1. ordered YSe0.75S0.25 [I4/mmm]: r²SCAN density 5.58 g cm⁻³, energy relative to competing phases 22 meV atom⁻¹, cohesive energy 5.44 eV per atom, density of states at the Fermi level 0.45 per eV per atom
2. Ge3 Pt2 [P-4c2]: r²SCAN density 11.65 g cm⁻³, energy relative to competing phases 337 meV atom⁻¹, cohesive energy 4.67 eV per atom, density of states at the Fermi level 0.44 per eV per atom
3. Ag2 Hg1 Se4 Si1 [I-42m]: r2SCAN+rVV10 density 6.21 g cm⁻³, energy relative to competing phases 29 meV atom⁻¹, cohesive energy 3.13 eV per atom
4. defect chalcopyrite HgIn2Te4 [I-4]: r2SCAN+rVV10 density 6.35 g cm⁻³, energy relative to competing phases -16 meV atom⁻¹, cohesive energy 2.67 eV per atom; vs measured: density = 6.3 g/cm³ (defect chalcopyrite, structure assignment marked uncertain)
5. Li1 Nb10 O18 [P21/c]: r2SCANh density 5.75 g cm⁻³, energy relative to competing phases 36 meV atom⁻¹
6. Co4 Fe2 Ge1 Mn1 [I4/mmm]: r²SCAN density 8.56 g cm⁻³, energy relative to competing phases 6 meV atom⁻¹, cohesive energy 4.65 eV per atom, density of states at the Fermi level 0.20 per eV per atom
7. magnesium niobate [Pbcn]: r²SCAN density 4.97 g cm⁻³, energy relative to competing phases -57 meV atom⁻¹, cohesive energy 6.51 eV per atom; vs measured: density = 5.04 g/cm³ (columbite)
8. Pd3 Sr1 Zn2 [P6/mmm]: r²SCAN density 8.11 g cm⁻³, energy relative to competing phases -36 meV atom⁻¹, density of states at the Fermi level 0.27 per eV per atom
9. barium nitridoborate [P212121]: r²SCAN density 4.66 g cm⁻³, energy relative to competing phases -135 meV atom⁻¹, cohesive energy 5.41 eV per atom
10. ordered Sn0.5Si0.5O2 [I-4]: r²SCAN density 3.28 g cm⁻³, energy relative to competing phases 238 meV atom⁻¹, cohesive energy 5.42 eV per atom
11. Al1 Cu1 Te3 Zn1 [Cm]: r2SCAN+rVV10 density 5.44 g cm⁻³, energy relative to competing phases 10 meV atom⁻¹, cohesive energy 3.28 eV per atom
12. B9 Mg1 N1 [R-3m]: r²SCAN density 2.60 g cm⁻³, energy relative to competing phases -67 meV atom⁻¹, cohesive energy 6.09 eV per atom; vs measured: density = 2.57 g/cm³ (trigonal, X-ray density from lattice parameters)
13. Ba3FeTa2O9 [P-3m1]: r2SCAN+U density 7.77 g cm⁻³, energy relative to competing phases -30 meV atom⁻¹
14. Cu6 Mn1 Se8 Ta1 [F-43m]: r²SCAN density 5.78 g cm⁻³, energy relative to competing phases 18 meV atom⁻¹, cohesive energy 3.90 eV per atom
15. MgZnS2 [Pna21]: r2SCAN+rVV10 density 3.06 g cm⁻³, energy relative to competing phases 37 meV atom⁻¹, cohesive energy 3.70 eV per atom
16. SrGa2As2O7 [Pnma]: r²SCAN density 4.24 g cm⁻³, energy relative to competing phases 12 meV atom⁻¹, cohesive energy 4.76 eV per atom
17. Cu2 O3 Ti1 [Cmc21]: r²SCAN density 4.50 g cm⁻³, energy relative to competing phases 147 meV atom⁻¹, cohesive energy 5.27 eV per atom
18. magnesium cyanamide [R-3m]: r²SCAN density 2.43 g cm⁻³, energy relative to competing phases -318 meV atom⁻¹
19. HfMoP [P4/nmm]: r²SCAN density 9.83 g cm⁻³, energy relative to competing phases 320 meV atom⁻¹, cohesive energy 5.84 eV per atom, density of states at the Fermi level 0.33 per eV per atom
20. Dy1 O4 Pa1 [P4/mmm]: r²SCAN density 9.88 g cm⁻³, energy relative to competing phases -166 meV atom⁻¹
21. Ag1 Ge1 In1 Se4 [I-4]: r²SCAN density 5.43 g cm⁻³, energy relative to competing phases -10 meV atom⁻¹, cohesive energy 3.20 eV per atom
22. Cu3 Sb1 Te4 [C2/m]: r2SCAN+rVV10 density 7.29 g cm⁻³, energy relative to competing phases 98 meV atom⁻¹, cohesive energy 3.14 eV per atom, density of states at the Fermi level 0.40 per eV per atom
23. ordered Mg0.25Zn0.75Te [I-42m]: r2SCAN+rVV10 density 5.16 g cm⁻³, energy relative to competing phases 14 meV atom⁻¹, cohesive energy 2.75 eV per atom
24. Ta7W [R-3m]: r2SCAN+rVV10 density 17.13 g cm⁻³, energy relative to competing phases 14 meV atom⁻¹, cohesive energy 8.37 eV per atom, density of states at the Fermi level 1.11 per eV per atom
25. Ga4 Ni3 Pt1 [R3]: r²SCAN density 10.38 g cm⁻³, energy relative to competing phases 16 meV atom⁻¹, cohesive energy 4.34 eV per atom, density of states at the Fermi level 0.29 per eV per atom
26. Ga1 S6 Y3 [R3]: r²SCAN density 3.75 g cm⁻³, energy relative to competing phases 130 meV atom⁻¹, cohesive energy 5.18 eV per atom
27. Au7 Cu3 [P4/mmm]: r²SCAN density 16.55 g cm⁻³, energy relative to competing phases 1 meV atom⁻¹, cohesive energy 3.60 eV per atom, density of states at the Fermi level 0.28 per eV per atom
28. As7 Ge4 In1 Rb2 [Cm]: r²SCAN density 4.54 g cm⁻³, energy relative to competing phases 38 meV atom⁻¹, cohesive energy 3.09 eV per atom
29. Ge1 Lu2 O5 [C2/c]: r²SCAN density 7.73 g cm⁻³, energy relative to competing phases 19 meV atom⁻¹, cohesive energy 6.48 eV per atom
30. ThCo2Ga3 [P6/mmm]: r²SCAN density 9.67 g cm⁻³, energy relative to competing phases 57 meV atom⁻¹, cohesive energy 4.36 eV per atom, density of states at the Fermi level 0.58 per eV per atom
31. ordered BaHf0.125Ti0.875O3 [I4mm]: r2SCAN+rVV10 density 6.39 g cm⁻³, energy relative to competing phases 5 meV atom⁻¹, cohesive energy 6.70 eV per atom
32. ordered PmMg1.5Hg1.5 [R3m]: r²SCAN density 8.38 g cm⁻³, energy relative to competing phases 1 meV atom⁻¹, density of states at the Fermi level 0.36 per eV per atom